First-principles data

1. Sn3SeTe2 (space group Pmmn): GGA-PBEsol mass per unit volume 6.466 g/cm^3, average nearest-neighbor distance 3.008 Å, lattice constant a 4.369 Å, lattice constant b 13.08 Å, c 6.203 Å, average distance from the Sn site to its 6 nearest neighbors 3.094 Å
2. β′-AgCd, +0.75% isotropic strain within the (001) plane: r²SCAN mass per unit volume 9.681 g/cm^3, average nearest-neighbor distance 2.906 Å, distance from cadmium to the closest atom in its first coordination shell 2.906 Å, d$_{max}$ from Cd to its first coordination shell 2.906 Å, strain along the (001) plane normal -0.953 %
3. ZrSnS4 (space group Imm2): r²SCAN+rVV10 mass per unit volume 3.957 g/cm^3, average nearest-neighbor distance 2.411 Å, lattice constant a 3.668 Å, lattice constant b 5.320 Å, c 14.55 Å, avg. 1NN shell distance (S site) 2.555 Å
4. Ag$_2$MgI$_4$ (space group Cmmm): GGA-PBEsol mass per unit volume 5.801 g/cm^3, average nearest-neighbor distance 2.940 Å, lattice constant a 8.547 Å, lattice constant b 11.96 Å, c 4.189 Å, average distance from the Ag site to its 6 nearest neighbors 2.992 Å
5. RbGaTe$_2$ (space group Ama2): HSE mass per unit volume 3.745 g/cm^3, average nearest-neighbor distance 2.904 Å, lattice constant a 6.830 Å, lattice constant b 13.99 Å, c 7.619 Å, average distance from the Rb site to its 12 nearest neighbors 4.222 Å
6. CdSnBe$_2$Te$_4$ (space group C2): GGA-PBEsol mass per unit volume 5.712 g/cm^3, average nearest-neighbor distance 2.531 Å, lattice constant a 8.511 Å, lattice constant b 10.43 Å, c 6.494 Å, ∠(a, c) of the conventional cell 130.0 degrees
7. Mn2Nb2Cr3Ru (space group Pmmm): GGA-PBEsol (remark: doubtful) mass per unit volume 8.644 g/cm^3, average nearest-neighbor distance 2.553 Å, lattice constant a 3.020 Å, lattice constant b 4.193 Å, c 8.384 Å, average distance from the Nb site to its 14 nearest neighbors 2.755 Å
8. NbS2 (space group I41/a): r²SCAN mass per unit volume 4.215 g/cm^3, average nearest-neighbor distance 2.370 Å, lattice constant a 16.84 Å, c 6.978 Å, average distance from the S site to its 3 nearest neighbors 2.485 Å; vs measured: NbS2 (rhombohedral, R3m): density = 4.4 g/cm³ (298 K)
9. AuCuZn4 (space group C2/m): r²SCAN mass per unit volume 10.30 g/cm^3, average nearest-neighbor distance 2.624 Å, lattice constant a 8.816 Å, lattice constant b 3.519 Å, c 5.729 Å, ∠(a, c) of the conventional cell 108.7 degrees
10. Co4Ga3Ge (space group R-3m): r²SCAN mass per unit volume 9.206 g/cm^3, average nearest-neighbor distance 2.447 Å, lattice constant a 4.042 Å, c 19.80 Å, average distance from the Ge site to its 8 nearest neighbors 2.451 Å
11. Y$_3$CuAg$_2$Sn$_3$ (space group P$\bar{6}$2m): r²SCAN mass per unit volume 7.346 g/cm^3, average nearest-neighbor distance 2.867 Å, lattice constant a 7.565 Å, c 4.114 Å, average distance from the Sn site to its 6 nearest neighbors 2.995 Å
12. Li$_6$Bi$_2$SC$_4$O$_{16}$ (space group Fd$\bar{3}$): r²SCAN mass per unit volume 4.129 g/cm^3, average nearest-neighbor distance 1.568 Å, lattice constant a 13.68 Å, average distance from the Li site to its 6 nearest neighbors 2.222 Å